Computed values

Calculations on B at the coincidence interface of Rh(111) with Ti(0001) (most stable interstitial site, one solute atom per 1.00 nm², matched at 16:13 surface cells, rotated by 13.9°, Ti strained by 1.6% and 1.6%) with r2SCAN (remark: not checked against measurements; an idealized interface, with no sites tried inside the Ti; a lower structure may exist) yield a solute segregation energy, referenced to an interstitial site in bulk Rh (negative values favour segregation) of -0.24 eV.